DFT results

formula & symmetry & system & experiment & method & remark & result \\
\hline
tungstenite (WS₂) & P6₃/mmc & Sb dopant on a S site (Sb_S), +2.4% (0001) epitaxial strain, dopant fraction 1/16 & - & r2SCAN+rVV10 & doubtful: it includes the strain energy of another functional's geometry & substitutional energy 2.90 eV \\
trigonal W₂Mo₂SSe₇ & P3m1 & neutral missing Mo atom (v_Mo) (site 2 of 2), vs. pure elements, 36 atoms/cell & - & PET-OMat-S+D3(BJ) (machine-learned potential) & - & energy of formation 4.75 eV \\
MgV2O6 & C2/m & (110) surface, 13.0 Å film & - & PBEsol & - & average distance from each atom to its closest neighbor 1.724 Å; slab thickness between the outermost nuclei 12.26 Å; closest atom–atom distance 1.627 Å \\
anatase HfO2 & I41/amd & Pd substituting for Hf, under -0.5% of biaxial strain in the (001) plane, 1 in 10 & undoped HfO2 (amorphous): band gap 5.7 eV (electron energy loss spectroscopy) & PBE0@PBE & doubtful & calculated largest Eg near the Fermi energy 4.330 eV \\
orthorhombic CsKTe₃ & Cmc2₁ & - & - & PBE+D3 & doubtful: it includes the strain energy of another functional's geometry & E_form -0.75 eV/atom \\
trigonal NiCuAl₃ & P3̄m1 & - & - & PBEsol & without LO-TO splitting & highest phonon wavenumber at q = 0 (without LO–TO splitting) 382 cm⁻¹ \\
orthorhombic SnGe₄Si & Imm2 & - & - & HSE06 & - & calculated energy gap 0.63 eV \\
monoclinic PtPdSi₂ & P2₁/m & - & - & PBEsol & - & lattice constant a 5.542 Å; lattice parameter b 3.562 Å; lattice constant c 5.967 Å; theoretical density 10.08 g/cm³; average distance from each atom to its closest neighbor 2.425 Å; β angle of the conventional unit cell 90.13 deg \\
tetragonal TaWMo & I4mm & neutral missing Ta atom (v_Ta), vs. pure elements, 27 atoms/cell & - & PET-OMAD-S (machine-learned potential) & - & energy of formation 4.37 eV \\
triclinic BiSbSeTe₂ & P1 & neutral missing Bi atom (v_Bi) (next to 2 Se and 4 Te), vs. pure elements, 30 atoms/cell & - & r2SCAN+D3(BJ) & doubtful: it includes the strain energy of another functional's geometry & energy of formation 2.03 eV \\
monoclinic Bi₂TeSe₂ & C2/m & free-standing 2D crystal, number of layers: 2 & - & PBE+D3(BJ) & - & cleaving energy 0.42 J m⁻² \\
monoclinic Pt₂ZnCoO₄ & P2/m & P dopant on an O site (P_O) (next to 1 Co, 1 Pt and 2 Zn), 1 out of 16 & - & PBEsol & - & lattice constant a 5.093 Å; lattice parameter b 2.822 Å; lattice constant c 6.319 Å; average of the 4 shortest interatomic distances from the doping site 2.169 Å; volumetric strain based on volume per atom 2.866 % \\